First-principles data

crystal & symmetry & case & method & remark & result & experiment \\
\hline
IrSi & Pnma & (101) surface, outer planes as cut: Si/Si/Si/Si at depths of 0.0/0.5/1.5/2.1 Å, axes: 5.6 × 3.3 × 6.3 Å & rev-vdW-DF2 & not checked against measurements; the surface reconstructs far from this termination & surface energy γ (at mid-range chemical potentials) 3.0 J/m^2; surface energy γ (Si-poor limit) 3.4 J/m^2; surface energy γ (Si-rich limit) 2.6 J/m^2 & - \\
vacuum-separated Hf₀.₅Zr₀.₅O₂ (011) slab containing 8 cation planes and constructed from the non-centrosymmetric orthorhombic structure (space group Pca2_1) & - & c-axis polarization, alternating hafnium and zirconium planes, uptake of 1 H₂O per face, negative face gaining 1 H⁺ from the positive face, both per 37 Å² cell & LDA on r2SCAN+rVV10 geometries & not checked against measurements & surface energy γ (mean of both faces, relative to the crystal and free H2O at 0 K) 0.8 J/m^2; formation energy relative to monoclinic P21/c bulk and gas-phase H₂O at 0 K 285.2 meV per cation; relative energy of the parent bulk polymorph, referenced to bulk monoclinic P21/c 43.3 meV per cation & - \\
vacuum-separated HfO₂ (111) slab containing 3 cation planes and constructed from the non-centrosymmetric orthorhombic structure (space group Pca2_1) & - & polarization along c, 1 F⁻ adsorbed on the positive surface and 1 O replaced by F on the negative surface per 45 Å² cell & PBEsol on r2SCAN+rVV10 geometries & not checked against measurements & surface energy γ (mean of both faces, relative to the crystal and free HF and H2O at 0 K) 0.9 J/m^2; relative energy (references: monoclinic P21/c bulk, free HF and free H₂O, 0 K) 458.3 meV per cation; relative energy of the parent bulk polymorph, referenced to bulk monoclinic P21/c 60.0 meV per cation; energy change relative to the clean slab per surface charge pair added, with HF uptake and H₂O release (negative if favourable) -2.765 eV; vacuum level difference between the polar faces (positive minus negative) 0.50 eV & - \\
molybdenum (Mo) & Im3̄m, #229 & (310) face, unreconstructed (110) vicinal & LDA on rescaled PBEsol geometries & not checked against measurements & surface energy γ 3.6 J/m^2 & Mo (Im-3m): mean surface energy = 1.96 J/m² (solid at melting point) \\